{"formula": "In_1 on Cu(110)", "xc": "transition-state theory on PBEsol with r²SCAN+rVV10's prefactor", "remark": "the same calculation in r2SCAN+rVV10 missed its lab check on barriers", "rate per path of hopping in the second easiest direction (25 °C) [s⁻¹]": 1.5, "rate per path of hopping in the second easiest direction (100 °C) [s⁻¹]": 430, "rate per path of hopping in the second easiest direction (250 °C) [s⁻¹]": 280000, "rate per path of hopping in the second easiest direction (400 °C) [s⁻¹]": 1e+07}
{"formula": "single Na adatom on bare α-quartz SiO2(0001), closed by siloxane bridges", "xc": "transition-state theory on rev-vdW-DF2", "remark": "the same calculation in r2SCAN+rVV10 missed its lab check on barriers; the search for paths was incomplete; a saddle lies slightly off the traced path; the prefactor is assumed, and may be tenfold off; only a scale, as the barrier is under 3 kT", "rate per path of hopping in the second easiest direction (400 °C) [s⁻¹]": 1.1e+12}